Formula  Method  Ba root mean square displacement (1D RMSD) at 0 K [Å]  Ni root mean square displacement (1D RMSD) at 0 K [Å]  Sb root mean square displacement (1D RMSD) at 0 K [Å]  O root mean square displacement (1D RMSD) at 0 K [Å]
6H-A NiBa₃Sb₂O₉  r2SCAN+U  0.037  0.040  0.029  0.061